{"formula": "a-SiO₂ with a surface OH coverage of 4.1 per nm²", "case": "reaction HCOOH → O2CH* + H* (by O-H scission, opening one of the surface's Si-O bonds), 1.45 nm² cell, gas at 10 Pa", "xc": "transition-state theory on r2SCAN+rVV10", "remark": "this method missed its lab check on sticking probabilities; a lower path may exist; one patch of a glass that a learned potential made; the slab has a lower form; with estimated vibrations", "log10 of the prefactor of the reaction from the adsorbed state in s⁻¹ (250 °C)": 11.9, "log10 of the rate constant of the reaction from the adsorbed state in s⁻¹ (250 °C)": 0.8}
{"formula": "gaseous Zr(OtBu)2", "case": "name: bis(tert-butoxo)zirconium", "xc": "PBE0-D3(BJ)//ωB97X-D3(BJ)", "electronic energy of the triplet relative to the singlet [eV]": 0.01}
{"formula": "wurtzite GaN", "sg": "P63mc", "case": "Sb on Ga's site", "xc": "DD-RSH-CAM", "remark": "a further charge may be stable", "highest stable charge [e]": 2, "lowest stable charge [e]": 0.00}
{"formula": "a-Al₂O₃ with a surface OH coverage of 7.2 per nm²", "case": "reaction O-H* + AlMe2(OiPr) → O-AlMe2* + iPrOH (AlMe2(OiPr) = isopropoxodimethylaluminium) at a full inhibitor layer of (dimethylamino)trimethylsilane (bound by SiMe3(NMe2) + H* → SiC3H9* + C2H7N; 2.7 per nm²), 1.11 nm² cell", "xc": "ωB97M-V//r2SCAN+rVV10", "remark": "not checked against measurements; one patch of a glass that a learned potential made; the slab has a lower form; the top may be a constrained point on the way into the layer", "transition-state energy (relative to the separated reactants) [eV]": -0.53, "shift of the transition-state energy by the inhibitor (inhibited less uninhibited surface, each at its best site) [eV]": 1.79}
{"formula": "O-deficient site (V_O) with added F close to the a-HfO₂/a-InGa₃Zn₂O₈ interface", "case": "1.4 Å into the amorphous InGa3Zn2O8 from interface 1", "xc": "r2SCAN", "remark": "one site in one model; includes a wider rearrangement of the stack; a lower structure may be missing; not checked against measurements", "passivation reaction energy (negative if exothermic) exchanging atoms with F2 molecules (Fermi level at mid-gap of amorphous InGa3Zn2O8) [eV]": -2.25, "passivation reaction energy (negative if exothermic) from HF, releasing 1/2 H2 (Fermi level at mid-gap of amorphous InGa3Zn2O8) [eV]": 0.57}
{"formula": "molecular H₂ interstitial defect in a-InGaZnO₄", "case": "mean over sites beside voids", "xc": "r2SCAN + transition-state theory", "remark": "a learned potential made the glass; not checked against measurements", "log10 of the lowest-barrier hop's rate per second (charge 0, H2 moves to another place, at 100 °C)": -0.8, "log10 of the lowest-barrier hop's rate per second (charge 0, H2 moves to another place, at 250 °C)": 3.0, "log10 of the lowest-barrier hop's rate per second (charge 0, H2 moves to another place, at 400 °C)": 5.0}
{"formula": "4H-SiC(0001) with bilayer-height steps and H termination away from the reaction site", "case": "reaction SiH2Cl* + H* → SiH2* + HCl(g) (elimination from an adsorbed fragment; the group's Cl leaves with the other site's H, and its Si atom bonds to that site) at an atom of a step's edge and a top atom bonded to it (C-SiH2Cl and Si-H), 2.62 nm² cell", "xc": "ωB97M-V//r2SCAN+rVV10 with a CCSD(T) cluster correction", "remark": "not checked against measurements", "desorption energy of the gaseous product [eV]": 0.15}
{"formula": "Al(CH₃)₂F on the Al/Co-terminated (110) surface of CoAl", "xc": "r2SCAN+rVV10//rev-vdW-DF2", "remark": "the same calculation in rev-vdW-DF2 missed its lab check on binding energies; some starts fell apart, so it may be short-lived; the slab's lower magnetic state isn't used", "harmonic free energy of adsorption at 10 Pa (200 °C) [eV]": -0.06, "harmonic free energy of adsorption at 10 Pa (300 °C) [eV]": 0.21, "harmonic free energy of adsorption at 10 Pa (400 °C) [eV]": 0.47}
{"formula": "w-AlN", "case": "O_N-V_N, charge +1, spin 1/2, about Cs symmetry, nucleus: O with 4 Al at 1.90 to 1.99 Å, part of the defect, 1.99 Å from the atom with the most spin", "xc": "HSE06", "isotropic ¹⁷O hyperfine coupling a [MHz]": -106, "axial ¹⁷O hyperfine coupling b (A∥ = a + 2b) [MHz]": -7.78, "quadrupole coupling eQVzz/h of ¹⁷O [MHz]": 0.79, "field-gradient asymmetry η": 0.37, "net spin on the atom (in its Voronoi cell) [electrons]": 0.070, "net s spin on the atom (in its PAW sphere) [electrons]": 0.011}
{"formula": "polar o-ZrO₂ co-doped with cation-site Y (6.25%) and anion-site F (3.12%)", "case": "stress-free, one quasi-random Zr30Y2O62F2 cell, lowest unconstrained path found for polarization reversal in 32 formula units", "xc": "LDA", "remark": "not checked against measurements; its saddle is one of uniform reversal", "switching barrier [meV per formula unit]": 35.9}
{"formula": "H-covered Si(110) surface, apart from the reacting sites", "case": "reaction SiHCl(g) → SiHCl* (addition to dangling bonds; the Si atom bridges the two sites) at two bonded surface atoms (bare Si and bare Si), 1.25 nm² cell", "xc": "r2SCAN+rVV10", "remark": "not checked against measurements", "reaction energy (from the separated reactants to the product) [eV]": -3.09}
{"formula": "amorphous In-Ga-Zn-O (In:Ga:Zn = 3:1:2)", "case": "O atom (bonded to 3 In; to 3 In and 1 Ga without the defect; 2.76 Å from the defect) at interstitial H (charge +1; as a hydroxyl; nearest metals In at 2.6 Å, In at 2.6 Å, In at 2.7 Å, Ga at 2.8 Å and Ga at 2.9 Å)", "xc": "r2SCAN", "remark": "not checked against measurements; a learned potential made the glass; without the cell's charged background, about 0.2 eV higher per unit of positive charge; with the core hole its sign may differ", "initial-state O 1s binding-energy shift (relative to its element's mean in the defect-free film) [eV]": -0.11, "initial-state O 1s binding-energy shift (relative to the same atom without the defect) [eV]": -0.10}
{"formula": "bare W(110)", "case": "reaction HfCp(NMe2)3 → Hf(C5H5)(NMe2)2* + NMe2* (HfCp(NMe2)3 = (cyclopentadienyl)tris(dimethylamido)hafnium) at a full inhibitor layer of diethyl sulfide (bound by Et2S → C2H5S* + C2H5*; 2.7 per nm²), 1.48 nm² cell, gas at 10 Pa", "xc": "transition-state theory on rev-vdW-DF2//r2SCAN+rVV10", "remark": "not checked against measurements; from a constrained structure, not a true saddle; the inhibitors move aside, over an unknown barrier; with estimated vibrations", "log10 of the rate constant of the reaction from the adsorbed state in s⁻¹ (250 °C)": -16.9}
{"formula": "adsorbate-free monoclinic WO₃(001) surface", "case": "ordered monolayer of the carboxylic acid C12H24O3 (R-COOH → RCOO* + H*, R = 11-hydroxyundecyl, H* on a surface anion), 1.84 molecules per nm², 1 per cell", "xc": "rev-vdW-DF2", "remark": "protons moved, so the layer isn't quite the equation's product", "number of gauche bonds in the tails [per cell]": 0, "mean number of bonds to the surface [per molecule]": 1, "bond length from the molecule's O to the surface's W [Å]": 2.17}
{"formula": "gas-phase reaction Al(NHMe)3 → AlH(NHMe)2 + HN=CH2", "xc": "r2SCAN-D4//PBE0-D3(BJ)", "remark": "not checked against measurements; the saddle lies below the separated products", "activation enthalpy at 298 K (one step) [kJ/mol]": 175.0}
{"formula": "cyclo[CH2CH2CHCHCH2CHCHCH] adsorbed on Si-terminated PtSi(011) (axes b < a < c)", "xc": "rev-vdW-DF2", "remark": "this method missed its lab check; the surface itself rearranges", "formation energy (against CH4(g) and H2(g)) [eV]": 6.45}